Compound  Symmetry  System  Theory  Remark  Result
amorphous ternary oxide containing indium and zinc in a mole ratio of 1 to 1  -  O atom (bonded to 1 In and 3 Zn; 2.85 Å from the defect) at an O vacancy (charge 0; the missing O was bonded to 2 In and 2 Zn; nearest metals Zn at 1.6 Å, In at 2.0 Å, Zn at 2.1 Å, In at 2.3 Å and Zn at 3.4 Å)  LAK on r2SCAN geometries  such values missed their lab check; a learned potential made the glass; it may ionize in a larger cell  ¹⁷O C_Q 3.16 MHz
adsorbed Al(CH₃)F₂ on the Al-terminated γ-TiAl(110) surface  -  -  detailed balance with unit sticking on r2SCAN+rVV10//rev-vdW-DF2  the same calculation in rev-vdW-DF2 missed its lab check on binding energies; the slab's lower magnetic state isn't used  log10(kd/s⁻¹) for desorption at 200 °C -5.3; log10(kd/s⁻¹) for desorption at 300 °C -1.4; log10(kd/s⁻¹) for desorption at 400 °C 1.4
glassy InGaZnO₄  -  Zn atom (neighbours O at 1.85, 1.91, 1.96 and 2.16 Å; nearest metal Zn at 2.75 Å; 2.4 Å from the defect) at an O vacancy (charge +2; the missing O was bonded to 1 In, 1 Ga and 1 Zn; nearest metals In at 2.1 Å, Ga at 2.3 Å, Zn at 2.4 Å, In at 3.0 Å and In at 3.4 Å)  LAK on r2SCAN geometries  such values missed their lab check; a learned potential made the glass  ⁶⁷Zn quadrupole coupling constant (C_Q) 33.4 MHz; EFG asymmetry parameter η 0.67
diamond-cubic germanium  Fd3̄m  substitutional yttrium dopant, charge +1, Y relaxed off the site  r²SCAN  rough, as an atom is too loosely held to be harmonic; sensitive to a small gap between the defect's levels  on-site IFC of Y (softest axis) 3.8 eV/Å²; middle eigenvalue of the on-site force-constant matrix of Y 6.2 eV/Å²; on-site force constant of Y along the stiffest direction 13.4 eV/Å²
a single Cu adatom at a close-packed step of fcc Co(100)  -  -  transition-state theory on RPBE  the same calculation in r2SCAN+rVV10 missed its lab check on barriers; the prefactor is assumed, and may be tenfold off  single-path rate of adatom descent at the step via atomic exchange at 25 °C 0.0027 s⁻¹; single-path rate of adatom descent at the step via atomic exchange at 100 °C 2.8 s⁻¹; single-path rate of adatom descent at the step via atomic exchange at 250 °C 7700 s⁻¹; single-path rate of adatom descent at the step via atomic exchange at 400 °C 620000 s⁻¹
ZrO₂ doped with 12.5% V (cation-site basis) in the polar orthorhombic Pca2_1 phase, with 3.12% cation vacancies (cation-site basis) as charge compensation  -  stress-free, one quasi-random Zr27V4O64 cell  r²SCAN  not checked against measurements  lattice parameter a 5.339 Å; cell length b 5.028 Å; lattice constant c 5.095 Å
dissociative (e,2e) reaction of gas-phase WO₂H leading to neutral WO₂ and the H⁺ ion  -  -  B2GP-PLYP-D3(BJ)//ωB97X-D3(BJ)  not checked against measurements  thermodynamic threshold energy at 0 K 16.86 eV
free pair of neutral sulfur and iodine atoms  -  lowest electronic state found, relative to the separate atoms  scalar-relativistic Hartree-Fock  not checked against measurements  V(r = 2 Å) 0.651 eV; V(r = 2.2 Å) -0.579 eV
HfO2 on GaAs(110)  -  mean line of the regular Ga atoms inside the GaAs in a stack  r2SCAN ΔSCF on HSE06 geometries  one small model of the interface  ΔEB(Ga 2p) relative to GaCl₃(g) (solid from E_VBM of GaAs, gas from E_vac) -9.39 eV
clean Pt(111) surface  -  reaction HfCl4 → HfCl3* + Cl* at a full inhibitor layer of butanethiol (bound by BuSH → C4H9S* + ½ H2; 5.4 per nm²), less one molecule per cell,, 1.67 nm² cell  rev-vdW-DF2//r2SCAN+rVV10  not checked against measurements; the inhibitors move aside, over an unknown barrier  reaction energy with the products still adsorbed, referenced to the separated reactants -0.60 eV
alpha-quartz SiO2  P3221  Y on Si's site, net spin 1 μB at charge 0 and 0 μB at charge -1  HSE06  it has rearranged away from the named sites; one vibration describes it poorly; such values missed their lab check  Huang–Rhys factor S for relaxation in charge state 0 from the geometry of charge state -1 32; effective harmonic phonon energy of the q = 0 potential energy curve in the 0/-1 configuration coordinate diagram 20 meV; Huang–Rhys factor S for relaxation in charge state -1 from the geometry of charge state 0 100; effective harmonic phonon energy of the q = -1 potential energy curve in the 0/-1 configuration coordinate diagram 24 meV; 0 K emission peak width (FWHM) for capture of a CBM electron by the 0 charge state 0.54 eV
GdScO₃ crystallized in a perovskite lattice  -  (001) film at +3% biaxial strain, space group Cc  r2SCAN+rVV10  not checked against measurements  ⟨Gd–X⟩ bond length 2.331 Å; minimum Gd bond distance d_min 2.263 Å; CN_eff(Gd) 5.8; maximum deviation of gadolinium from its ideal crystallographic position 0.61 Å; ⟨Sc–X⟩ bond length 2.116 Å; minimum Sc bond distance d_min 2.056 Å
bare m-HfO₂(1̄11) surface  -  ordered monolayer of the thiol C12H26S (R-SH → RS* + H*, R = dodecyl, H* on a surface anion)  r2SCAN+rVV10 on rev-vdW-DF2 geometries  this kind of calculation missed its lab check; at one density or more, protons moved, so the layer isn't quite the equation's product  grafting density σ with the lower energy per molecule (tested at 2.29 and 4.58) 2.29 molecules/nm²
bcc Mo(100) with 8.2 × 10¹⁴ atoms/cm² of randomly deposited C after a post-deposition anneal  -  mean of 2 samples, 159 Å² surface cell  r2SCAN + Boltzmann transport  this method missed its lab check; the bare face reconstructs in this cell  drift-momentum loss fraction 1 − p on electron scattering (specular = 0) 0.758; surface-scattering contribution to the resistivity–thickness product per surface, thick-film limit 9.70 μΩ cm nm
a-Si₃N₄ surface bearing 4.3 NH₂ groups and 4.3 NH groups per nm²  -  MoOF4 adsorbed, 1.16 nm² cell, gas at 10 Pa  transition-state theory on r2SCAN+rVV10  not checked against measurements; an electron probably moves on adsorption; one patch of a glass that a learned potential made; the slab has a lower form  log10 of the equilibrium fractional coverage by the intact molecule at 250 °C, ignoring reactions -0.1
anatase cell of 8 TiO₂ units with 3 of its titanium atoms replaced by tellurium  -  one quasi-random cell, stress-free, space group P1, the ideal anatase cell's axes a ≤ b  LDA  not checked against measurements; the anatase cell is partly reconstructed  lattice parameter a 3.578 Å; unit-cell dimension b 3.756 Å; lattice parameter c 11.010 Å; V_cell/Z 36.39 Å^3; maximum angular distortion of the unit cell from 90° 10.0 deg